Simulation summary

Mg3Ni3PtO8 in R-3m was studied in r²SCAN+U, where its net magnetic moment μ equals 0.00 μB/atom.
Within r²SCAN, Sc3RhZn3Ge2 in P-62m is found to have an interband imaginary permittivity ε″ at 3 eV of 17 and an interband imaginary permittivity ε″ at 5 eV of 9.1.
Within r²SCAN+rVV10, CsTa2S4 in Pnnm is found to have a DOS at E_F with SOC of 0.34 per eV per atom.
Ta2MnB2 in P4/mbm was studied in r²SCAN, where its net magnetic moment μ equals 0.00 μB/atom.
Within r²SCAN, the 121Sb Mössbauer resonance in Rh2Pt8Sb in C2/m is found to have a Sb isomer shift relative to InSb of 2.08 mm/s, a Sb quadrupole coupling constant of 0.85 mm/s, a V_zz(Sb) of -1.94 ×10²¹ V/m² and an asymmetry parameter η of the Sb EFG tensor of 0.22.
Within r²SCAN, Dy8Rh5C12 in C2/m is found to have a formation enthalpy of -0.53 eV per atom.
BaMg2Sb2 in P-3m1 was studied in r²SCAN+rVV10, where its hole effective mass in the ab plane equals 0.42 m₀ and its hole mass parallel to the c-axis equals 0.66 m₀.
Within r²SCAN + SOC, K4MgH6 in P4/mnc is found to have a hole-band spin splitting of 0.00 meV, a spin-splitting parameter α of the valence band of 0.00 eV Å, a conduction band spin-splitting energy of 0.00 meV and a SOC-induced spin-splitting parameter α (conduction band) of 0.00 eV Å.